Formula & Space group & Case & Theory & Atomic volume [Å^3/atom] \\
\hline
Lu4Ti3O12 & R-3 & -2% biaxial strain in the (0001) plane & PBEsol & 10.8 \\